Computed values

Compound	System	Method	Remark	Ea,overall incl. desorption (largest energy increase from any state to a later one) [eV]
hydroxylated monoclinic HfO2(001) with 7.6 bridging OH/nm²	reaction O-Hf(NMe2)3* + H2O → O-Hf(NMe2)2(OH)* + HNMe2 (co-reactant's ligand exchange; following O-H* + Hf(NMe2)4 → O-Hf(NMe2)3* + HNMe2; the grafted Hf is bonded to two O and one OH of the surface), 1.06 nm² cell	HSE06-D3(BJ)//r2SCAN+rVV10	r2SCAN+rVV10 missed its lab check on barriers; the path ends above the lowest product, and the step's own rise may be far lower	1.04